Simulation summary

r²SCAN run on GaInSc2O6 (No. 8), neutral oxygen vacancy (next to 2 Ga), 30-atom cell finished: mean outward displacement of first-shell atoms from the defect site = -0.348 angstrom, largest displacement of a host atom = 0.398 angstrom